Computed values

formula & space group & case & functional & remark & result \\
\hline
adsorbed Au cluster of size n = 4 on Ag(111) & - & unreacted adsorbed state & DFT (PBEsol) & the same calculation in r2SCAN+rVV10 missed its lab check; a larger cell may hold a lower, longer shape & energy of the heaped or upright form less the flat-lying form 0.45 eV \\
a-SiO2 with 4.1 F/nm² & - & reaction RuO4 → RuO4 (which only trades O with the surface, and is left with no bond to it), in-plane cell area 1.45 nm², pressure of the gas 10 Pa & transition-state theory on r2SCAN+rVV10 & this method missed its lab check on sticking probabilities; a product has no bond to the surface, and might desorb; one patch of a glass that a learned potential made; other bonds change too; the slab has a lower form; with estimated vibrations & base-10 logarithm of the reverse rate coefficient in s⁻¹ at 250 °C -8.0 \\
adsorbed W(CO)6 on the Si0.5Ge0.5(100)-2×1 surface with singly Cl-terminated dimers (one Cl per dimer atom) & - & associative (non-dissociative) adsorption at 0.82 nm⁻² & rev-vdW-DF2//r2SCAN+rVV10 & not checked against measurements; one random arrangement of the alloy & binding energy to the surface (negative if bound) -0.32 eV \\
gaseous GaOBr⁺ & - & doublet, cation of: bromooxogallium & ωB97X-D3(BJ) & - & harmonic wavenumber of normal mode 1 of 4 in order of increasing frequency 129 1/cm; harmonic wavenumber of normal mode 2 of 4 in order of increasing frequency 134 1/cm; harmonic wavenumber of normal mode 3 of 4 in order of increasing frequency 366 1/cm; harmonic wavenumber of normal mode 4 of 4 in order of increasing frequency 776 1/cm \\
CHCHCHCCHO(ads) → CHCHCHCCO(ads) + H(ads) on the Cu(111) surface & - & - & rev-vdW-DF2 & this method missed its lab check & reaction barrier measured from the adsorbed reactant 0.94 eV \\
the reaction Mo(OH)* → Mo* + OH* on Mo(110) & - & - & r2SCAN+rVV10//rev-vdW-DF2 & the same calculation in rev-vdW-DF2 missed its lab check & reaction barrier measured from the adsorbed reactant 0.25 eV \\
MoF6 adsorbed on fluorinated monoclinic HfO2(001) with 7.6 bridging F per nm² & - & associative (non-dissociative) adsorption at 0.95 nm⁻² & r2SCAN+rVV10 & partly dissociated, with a bond stretched by over 18%; one of several forms of this termination; the surface is metastable, as it has a lower form; at best metastable, as a reacted form is lower in r2SCAN+rVV10 & total Bader charge summed over the adsorbate atoms, net of nuclear charge -0.38 e; ΔE_vac on adsorption 0.16 eV \\
indium gallium oxide (amorphous, 3 In per 1 Ga) & - & O atom (bonded to 4 In; 3.46 Å from the defect) at interstitial H (charge +1; as a hydroxyl; nearest metals In at 2.6 Å, In at 2.6 Å, Ga at 2.8 Å, In at 2.8 Å and In at 3.2 Å) & HSE06 on r2SCAN geometries & such values missed their lab check; a learned potential made the glass; includes a lasting rearrangement of the glass & C_Q(¹⁷O) 2.01 MHz \\
D022 Ni3V & I4/mmm & (100)-oriented single crystal, current direction [010], completely diffuse boundary scattering at the surfaces & r2SCAN + a Boltzmann size-effect model & not checked against measurements; its bulk resistivity comes from a calculation that missed its lab check & thin-film resistivity at 295 K and 5 nm thickness 22.3 uOhm cm; thin-film resistivity at 295 K and 10 nm thickness 18.4 uOhm cm; thin-film resistivity at 295 K and 20 nm thickness 16.1 uOhm cm \\
OH-terminated amorphous InGaZnO4 (6.9 OH nm⁻²) & - & N atom (bonded to 2 C and Ta; accepting an H bond from O; one of 2 alike) of intact adsorbed Ta(NMe2)5, surface coverage 0.86 nm⁻² & r2SCAN ΔSCF on r2SCAN+rVV10 geometries & its lab check passed, but had no case like this; one small patch, and a learned potential made the glass; the surface is metastable, as it has a lower form; at best metastable, as a reacted form is lower & binding energy Eb of the nitrogen 1s level with respect to the vacuum level of the surface without adsorbates (calibrated to one measured line) 402.85 eV \\
3-layer stack of GaSe in AbbA BaaB AbbA stacking & - & stacking sequence read from the bottom up, capital letters denote anions & r2SCAN+rVV10 & not checked against measurements & site-averaged electrostatic potential difference φ_2 − φ_1 (layers indexed bottom to top) 7.8 mV; interlayer electron transfer from layer 1 up to layer 2 -0.06 ×10¹² cm⁻²; site-averaged electrostatic potential difference φ_3 − φ_2 (layers indexed bottom to top) -7.8 mV; interlayer electron transfer from layer 2 up to layer 3 0.06 ×10¹² cm⁻² \\
InAs:Al (F-43m, [Al] = 1.1×10²¹ cm⁻³, 6.25% of the In sublattice) & - & periodically repeated neutral impurity, at the pure host's r2SCAN+rVV10 lattice constants, SOC not included & HSE06 on r2SCAN geometries & not checked against measurements & number of free carriers per dopant atom in the host bands 0.00; computed EC − EV of the undoped host 0.377 eV; computed gap between occupied and unoccupied bands of the doped supercell at the sampled k-points 0.436 eV \\
isolated system of one neutral cesium atom and one neutral lead atom & - & lowest electronic state found, relative to the separated-atom limit & scalar-relativistic ωB97M-V & not checked against measurements & interatomic potential energy U(r) at r = 0.9 Å 617.5 eV; interatomic potential energy U(r) at r = 1 Å 395.1 eV; interatomic potential energy U(r) at r = 1.1 Å 257.6 eV \\
silicon-doped tetragonal-phase ZrO2 (P42/nmc), doping level 18.8% of cation sites & - & no applied stress, one SQS realization with cell contents Zr26Si6O64 & DFT (LDA) & not checked against measurements; the tetragonal cell is distorted, and is tetragonal only on average & shortest axis of the pseudocubic unit cell 4.958 Å; middle pseudocubic lattice parameter 4.977 Å; longest pseudocubic axis 5.149 Å \\
SnIrZr & P-62m & after r2SCAN structural relaxation & r2SCAN + Boltzmann transport with a constant relaxation time & this method missed its lab check on Hall coefficients for a constant mean free path; so anisotropic that a polycrystal's value can lie far from the mean; numerically unsure, as it hardly conducts in one direction & low-field ordinary Hall constant at 295 K for a field applied along the a direction (positive if hole-like) 11.6 ×10⁻¹⁰ m³/C; ordinary weak-field Hall coefficient at 295 K with the field along the c axis (negative for electron-like carriers) 61.0 ×10⁻¹⁰ m³/C; directionally averaged low-field Hall coefficient R0 at T = 295 K 28.1 ×10⁻¹⁰ m³/C \\
dangling bond on an N atom bonded to two Si, near Si3N4/polar-GaN interfaces & - & 5.5 Å into the amorphous Si3N4 from interface 1, the Ga face, (0001), of GaN against Si3N4, total charge 0, reaction: N• + H2 → N-H + H & HISS & one path at one site in one model; an end point may not be fully relaxed; not checked against measurements & formation energy of the initial state from the neutral dangling bond and gas-phase H2 1.08 eV; reaction energy referenced to isolated reactants, with the products fully separated -0.37 eV \\
the gas-phase dissociative ionization e⁻ + Ru(C2Me2)(CO)4 → Ru(C2Me2)(CO)3⁺ + CO + 2 e⁻ & - & C2Me2: 2-butyne & ωB97M-V//ωB97X-D3(BJ) & not checked against measurements; far from the other functionals & Eth (thermochemical, 0 K) 7.91 eV \\
gas-phase reaction MoOCl4 + Si(OH)(OSiH3)3 → MoO(OH)Cl3 + SiCl(OSiH3)3 & - & second reactant: a molecular model of a lone silanol; surface modeled: silica & ωB97X-D3(BJ) & - & new Mo–O bond length in the first product 1.85 Å; Mo–O Mayer bond order in the first product (new bond) 1.13; Hirshfeld charge of Mo in the first product 0.88 e; interatomic distance R(Si-Cl) of the newly created bond in the second product 2.06 Å; MBO(Si–Cl) for the new bond in the second product 1.12; Hirshfeld partial charge on Si at the reaction center of the second product 0.57 e \\
Si-O bond breaking by acid hydrolysis (H3O⁺, aqueous) in the Si(OH)3-OSi(OH)3 cluster model of SiO2 & - & associative attack at 1 molar etchant, with 2 more water molecules included explicitly & B3LYP-D4/C-PCM & this method missed its lab check; probably too high, as the hydronium must stay beside the bond & rise in G at 25 °C evaluated between the same two points as the ωB97M-V barrier 89.7 kJ mol⁻¹ \\
reaction Ir(EtCp)(cod)* → Ir(cyclo[CCH2CH2CHCHCH2CH2CH])(EtCp)* + H* on Ir(111) precovered with 1.2 (EtCp) per nm² & - & 1.61 nm² cell, cod: 1,5-cyclooctadiene & RPBE//rev-vdW-DF2 & the reactant is unbound in this method, so this means little & reaction barrier measured from the adsorbed reactant 1.02 eV \\
the reaction SiH2N(C(CH3)(NCH3))(CH3)* → SiHN(C(CH3)(NCH3))(CH3)* + H* on Co/Si-terminated CoSi(100) & - & - & r2SCAN+rVV10//rev-vdW-DF2 & the same calculation in rev-vdW-DF2 missed its lab check; the slab's lower magnetic state isn't used; the top lies below the separated reactants or products & reaction barrier measured from the adsorbed reactant 0.15 eV \\
amorphous In-Ga-Zn-O (In:Ga:Zn = 3:2:1) & - & Ga atom (bonded to 4 O; 3.86 Å from the defect) at an O vacancy holding one H (charge +1; as H on metal; the missing O was bonded to 2 In and 2 Ga; nearest metals In at 2.0 Å, Ga at 2.3 Å, In at 2.3 Å, Ga at 2.4 Å and In at 2.9 Å) & DFT (r2SCAN) & not checked against measurements; a learned potential made the glass; without the cell's charged background, about 0.2 eV higher per unit of positive charge; with the core hole its sign may differ & initial-state ΔBE(Ga 1s) vs. the Ga mean in the defect-free film 0.63 eV; initial-state gallium 1s core-electron binding energy minus that of the same atom without the defect 0.34 eV \\
indium zinc oxide (amorphous, 2 In per 1 Zn) & - & In atom (bonded to 6 O; 3.00 Å from the defect) at an O vacancy holding one H (charge -1; as H on metal; the missing O was bonded to 3 In; nearest metals In at 1.5 Å, In at 2.1 Å, In at 2.4 Å, Zn at 2.4 Å and In at 3.6 Å) & DFT (r2SCAN) & not checked against measurements; a learned potential made the glass; it may ionize in a larger cell; metals trap two of the electrons, and in HSE06 such forms are almost never as stable as charge +1; includes a lasting rearrangement of the glass; without the cell's charged background, about 0.2 eV higher per unit of positive charge; with the core hole its sign may differ & initial-state ΔBE(In 1s) vs. the In mean in the defect-free film 0.03 eV; initial-state indium 1s core-electron binding energy minus that of the same atom without the defect -0.08 eV \\
Ni/Si-terminated NiSi(111) with C at the transition state for inward diffusion & - & axes b < a < c, 1.3 C atoms/nm², between its most stable site on the surface and that up to 2.15 Å deep & rev-vdW-DF2 & the saddle leads to a state with a displaced host atom & lower frequency of the two C modes orthogonal to the reaction coordinate in a rigid host 369 1/cm; higher of the two C vibrational frequencies perpendicular to the path (host atoms fixed) 645 1/cm \\